Simulation summary

| Compound | Symmetry | System | Theory | Remark | Result |
|---|---|---|---|---|---|
| BaCu₂O₂ (100) surface | I4₁/amd | - | DFT (r2SCAN) | - | ionization energy 3.41 eV |
| W | Pm-3n | dilute Dy solute | DFT (r2SCAN) | - | solution energy of Dy on the W site 2.50 eV; enthalpy of solution of Dy substituting for W at the solubility limit 2.50 eV; ΔV per Dy-for-W substitution 6.7 Å³ |
| RuPt₈Ga₇Sn₈ | F4̄3m | - | DFT (r2SCAN) | - | theoretical E_gap 0.00 eV |
| Ba₂Nd₂Fe₄O₁₁ | Cmmm | - | hybrid DFT (HSE06) | 4f moments left out | net spin moment 0.00 Bohr magnetons per atom |
| Ag₈IrV₇F₄₈ | P1̄ | - | DFT (r2SCAN) | - | formation energy per atom -2.44 eV per atom |
| Li₂In₂SiSe₆ | Cc | - | DFT (r2SCAN) | - | formation energy per atom -0.91 eV per atom |
| Sc₂InN | P6₃/mmc | - | DFT (r2SCAN) | - | D_calc 5.30 g/cm3; energy above the convex hull of competing phases 40 meV per atom; E_coh 5.14 eV per atom; N(E_F) 0.54 per eV per atom |
| PdV₂O₆ | P1̄ | - | DFT (r2SCAN) | - | volume 11.5 A^3/atom |
| Y2C | R-3m | - | DFT (LDA) | - | net spin moment 0.00 Bohr magnetons per atom |
| Zr₅Ga₂C₃ | R3̄m | gallium self-interstitial | DFT (r2SCAN) | with the framework broken | interstitial gallium binding energy 1.06 eV |
| Mg3Ag2 | I4/mmm | (001) surface | DFT (r2SCAN) | - | E_vac − E_F 3.36 eV |
| W₁₅NiRu₄₈ | Fmm2 | - | DFT (r2SCAN) | - | modulus of rigidity 171 GPa; elastic modulus (E) 438 GPa |
| PbSe | Cmcm | - | DD-RSH-CAM with spin-orbit coupling | - | theoretical minimum direct energy gap less the fundamental gap with the dielectric-dependent range-separated hybrid DD-RSH-CAM 0.00 eV |
| CoCr2Se4 | C2/m | (20-1) surface, slab: large | DFT (r2SCAN) | - | adsorption energy E_ads of Cl at the r2SCAN level -0.15 eV; H₂O adsorption energy (r2SCAN) -0.84 eV; r2SCAN adsorption energy of Cl relative to that of H₂O 0.69 eV |
| TiGeSi | C2/c | - | DFT (LDA) | - | theoretical E_gap 0.00 eV |
| Ba₂MgCu₂ (011) surface | Immm | - | DFT (r2SCAN) | on (011), nearest to Cu and Mg | dissociation barrier of adsorbed CO₂ (r2SCAN) 0.61 eV; E_TS for CO₂ dissociation in r2SCAN -2.07 eV; r²SCAN co-adsorption energy of adjacent CO₂ fragments -3.17 eV |